According to WC, NiAs-type MoN has a DOS within ~0.2 eV of EF of 0.485 states/eV per atom and a mean Fermi speed of 6.736 10⁵ m/s.
At the rVV10 level, rhombohedral GeSc2Se2Te2 (R3m) (+3% (0001) biaxial strain, out-of-plane dimension fixed) shows a mean nearest-neighbour (NN) spacing of 2.809 angstrom, a shortest bond length from Ge to its first coordination sphere of 2.815 angstrom and a longest Ge bond length in the first coordination shell of 2.815 angstrom.
According to PBEsol, orthorhombic IrNi3Si8 (Cmmm) has a calculated electronic band gap of 0.0 eV.
At the r2SCAN level, Ga5AlAs6 (R3) (+3.6% biaxial strain in the (0001) plane) shows a calculated minimum direct band gap of 0.509 eV.
According to PBEsol, tetragonal HfZr2TiO8 (I-4) has a volume of 11 Å³/atom.
At the PBE level, orthorhombic Mn2PtNi5 (Pmmm) (+2% uniaxial deformation along [100], cell otherwise fixed) shows a calculated electronic band gap of 0.0 eV.
According to PBEsol, trigonal NbMoSe3S (P3m1) (-3% isotropic strain within the (0001) plane) (remark: doubtful: it includes the strain energy of another functional's geometry) has a strain-induced change in total energy of 22.42 meV per atom.
At the PBEsol level, a sheet of InCr3O4Cl4 (-1.5% biaxial strain in its plane) shows a mean nearest-neighbour (NN) spacing of 2.094 angstrom, a thickness between the outermost atoms of 5.269 angstrom, a shortest bond length from Cr to its first coordination sphere of 1.933 angstrom and a longest Cr bond length in the first coordination shell of 2.035 angstrom.
According to PBE0@PBE, orthorhombic AgZnF3 (Pnma) (using the NaZnF3 cell parameters) has a calculated minimum direct band gap of 4.279 eV.
According to WC, rhombohedral Bi3AlO6 (R3) (remark: doubtful) has a mh* (harmonic average over directions) of 1.696 m₀.
At the PBE level, rhombohedral Mg5Zn3S8 (R3m) (under an applied pressure of 2.5 GPa) shows a cell parameter a of 3.606 angstrom, a c of 72.65 angstrom, a crystal density of 3.496 g/cc, a mean nearest-neighbour (NN) spacing of 2.561 angstrom, a shortest bond length from Mg to its first coordination sphere of 2.566 angstrom and a longest Mg bond length in the first coordination shell of 2.639 angstrom.
According to EAM (force field), ZrCo2 (Fd-3m) has a lowest zone-centre optic mode frequency (negative when imaginary) of 105.1 cm-1.